Simulation summary

Task: estimate the r²SCAN result for a Zn atom (neighbours O at 1.96, 1.98, 2.01 and 2.02 Å; H at 1.73 Å; nearest metal Zn at 2.81 Å; 1.73 Å from the defect) at interstitial H (charge 0; as H on metal; nearest metals Zn at 1.7 Å, Zn at 1.8 Å, Ga at 2.6 Å, Ga at 3.3 Å and Zn at 3.3 Å) in low-density non-crystalline InGaZnO$_4$ (mass density 5.53 g/cm³) (remark: a learned potential made the glass; this form is never the stable one in HSE06).
Answer: local s spin magnetization inside the PAW sphere -0.014 electrons, p-electron spin moment of the atom within its PAW sphere -0.008 electrons and l = 2 spin population in the atom's PAW augmentation sphere 0.098 electrons

Task: estimate the HSE06 on r²SCAN geometries result for a Ga atom (neighbours O at 1.79, 1.80 and 1.86 Å; nearest metal Ga at 3.03 Å; 2.61 Å from the defect) at an O vacancy holding one H (charge 0; as H on metal; the missing O was bonded to 1 In and 2 Ga; nearest metals Ga at 1.9 Å, In at 2.1 Å, Ga at 2.6 Å, Zn at 2.7 Å and In at 3.3 Å) in amorphous In-Ga-Zn-O (In:Ga:Zn = 1:2:1) (remark: a learned potential made the glass; this form is never the stable one in HSE06).
Answer: local s spin magnetization inside the PAW sphere 0.031 electrons, p-electron spin moment of the atom within its PAW sphere 0.058 electrons and l = 2 spin population in the atom's PAW augmentation sphere 0.013 electrons